First-principles data

## Ta2W3MoN6 (space group Amm2), +4.5% uniaxial strain along [010]
GGA-PBE results
mean atomic volume: 11 A^3/atom

## CoNi2Fe (space group P4/mmm)
LDA results
net magnetic moment μ: 1.4 μB/atom